Simulation summary

Within CCSD(T)//PBE0-D3(BJ), the gas-phase reaction SiH2(NHtBu)2 + HF → SiH2F(NHtBu) + tBuNH2 (remark: not checked against measurements; the barrier from the reactants' complex may be much higher) is found to have a ΔH^‡ at 298 K for one step, referenced to isolated reactants of 11.2 kJ mol⁻¹.

a 3-layer stack of H-MoTe2 in AbA BcB CbC stacking (stacking sequence read from the bottom up, capital letters denote anions) was studied in rev-vdW-DF2 with spin-orbit coupling (remark: not checked against measurements), where its V_2 − V_1 (mean electrostatic potential at each layer's atoms, layers numbered from the bottom) equals -47.3 mV and its V_3 − V_2 (mean electrostatic potential at each layer's atoms, layers numbered from the bottom) equals -10.2 mV.